When rhombohedral La$_2$TiBiO$_6$ [#146] is calculated with PBE, the largest local magnetic moment (spin contribution) is 0.121 μB.
When a (11-20) slab of rhombohedral Ti$_2$CO [#166] (film thickness 4.5 Å) is calculated with PBEsol, the DOS within ~0.2 eV of E$_F$ is 0.474 states/eV per atom.
We ran PBE+D3(BJ) on a 2D sheet of rhombohedral tantalum disulphide [#166] (2-layer slab) and found that its DOS within ~0.2 eV of E$_F$ is 0.483 states/eV per atom.
We ran r2SCAN on a sulfur-on-phosphorus substitution (SP) (site 4 of 5) in monoclinic B$_6$P$_5$As [#8] (1-in-15 replacement) and found that its cell length a is 10.70 Å, its lattice parameter b is 3.241 Å, its c-axis length is 9.137 Å, its ⟨d⟩ from the doped site to its 4 NNs is 1.996 Å and its relative change in volume per atom is -0.116 %.
When a neutral S vacancy (site 2 of 2) in a sheet of Hf3S4Se2 (27-atom cell) is calculated with HSE06, the EA is 4.59 eV.
We ran LDA on a 2D sheet of monoclinic ordered Zr$_{0.5}$Ti$_{0.5}$Se$_{1.5}$Te$_{0.5}$ [#6] (1-layer) (remark: doubtful) and found that its WF is 5.34 eV.
When a zinc-on-iron substitution (ZnFe) in cubic LuFe$_2$ [#227] (1-in-16 replacement) is calculated with PBEsol, the DOS within ~0.4 eV of E$_F$ is 0.951 states/eV per atom, the spin polarization near the Fermi level is -13.01 % and the largest local magnetic moment (spin contribution) is 1.749 μB.
When a (11-20) slab of rhombohedral ordered Hf$_{0.5}$Ti$_{0.5}$Si [#166] (film thickness 3.8 Å) is calculated with PBEsol, the mean nearest-neighbour distance is 2.506 Å, the slab thickness between the outermost nuclei is 2.553 Å and the closest atom–atom distance is 2.475 Å.